First-principles data

[isotropic Eliashberg theory in PBEsol] LaPt₃Si in No. 99: superconducting temperature by isotropic Eliashberg theory = 1.1 K; vs expt.: superconducting temperature = 0.6 K
[strained cells' levels (r²SCAN, without spin-orbit coupling)] ordered SnTe₀.₂₅S₀.₇₅ in No. 6: electrons' deformation potential = 1.8 eV
[PBEsol] BSi₂Ti₆ in No. 189: resistivity at 300 K of a square wire 8 nm wide = 19.6 μΩ cm
[optB88-vdW] RhSnS in P21/c: computed band gap = 0.2 eV
[r²SCAN] La₄Mg in No. 87: shear modulus = 16 GPa, Young's modulus = 39 GPa
[isotropic Eliashberg theory in r²SCAN] B₆Mo₅ in No. 65: superconducting temperature by isotropic Eliashberg theory in r2SCAN, with any correction for spin-orbit coupling = 8.4 K
[r²SCAN] LaPd₅(112̄1) surface in No. 191: work function = 4.3 eV
[Meep, on r²SCAN] AgCr₂Te₄ in No. 227: wire-grid extinction ratio at 193 nm = 20.0 dB, wire-grid transmittance at 193 nm = 27 %
[r²SCAN, harmonic] Cu₂S₂Se₂SiZn in No. 5, element: Zn: lowest optical phonon at Γ (negative if imaginary) by r2SCAN = 73 cm⁻¹, highest phonon at Γ without the LO shift by r2SCAN = 479 cm⁻¹, lowest phonon among the waves that double the cell (negative if imaginary) by r2SCAN = 56 cm⁻¹, most imaginary phonon (negative, or 0 if there is none) by r2SCAN = 0 cm⁻¹, top of the phonon spectrum by r2SCAN = 501 cm⁻¹, mean phonon frequency by r2SCAN = 205 cm⁻¹
[Boltzmann equation in r²SCAN+rVV10, with Cl's mass set to 126.9] ClI₃Nb in No. 12, temperature: 300, mass of: Cl, mass: 126.9: share of the lattice thermal conductivity that is tunnelling between modes at 300 K by the Boltzmann equation in r2SCAN, with one element's mass changed = 5.93 %, share of the heat-carrying phonons' scattering that is by four-phonon collisions at 300 K by the Boltzmann equation in r2SCAN, with one element's mass changed = 13.4 %, free path beyond which half of the heat is carried at 300 K by the Boltzmann equation in r2SCAN, with one element's mass changed = 14.7 nm, lattice thermal conductivity along a at 300 K by the Boltzmann equation in r2SCAN, with one element's mass changed = 0.46 W/(m K), lattice thermal conductivity along b at 300 K by the Boltzmann equation in r2SCAN, with one element's mass changed = 3.08 W/(m K), lattice thermal conductivity along c at 300 K by the Boltzmann equation in r2SCAN, with one element's mass changed = 0.58 W/(m K)
[r²SCAN] HfS₄Sc₂(010) surface in No. 65: surface energy = 0.6 J/m²
[HSE06 with spin-orbit coupling] BiS2 in C2/m: inversion energy by HSE06 (negative if inverted) = 1.23 eV, band gap by HSE06 with spin-orbit coupling = 1.19 eV, topological band gap by HSE06 = 0.00 eV
[r²SCAN] BiSc₃Te₂ in No. 71: volume = 26 Å³ per atom
[PBEsol, with HSE06's band energies] corundum-type In₂O₃ in No. 167: weighted electron mobility, the mobility times the density-of-states mass to the power 3/2 = 46 cm²/(V s), weighted hole mobility, the mobility times the density-of-states mass to the power 3/2 = 240 cm²/(V s), hole mobility in the basal plane, where the crystal is tetragonal, trigonal or hexagonal = 3 cm²/(V s), electron mobility along c, where the crystal is tetragonal, trigonal or hexagonal = 450 cm²/(V s), ambipolar mobility = 7.0 cm²/(V s)
[HSE06] FeMgO₄ in No. 63: computed least direct gap = 2.87 eV
[r²SCAN] Cr₃Cu₂Se₈Ti in No. 166: density = 5.64 g/cm³, energy above competing phases = 2 meV/atom, cohesive energy = 3.90 eV/atom, states at Fermi level = 0.31 per eV per atom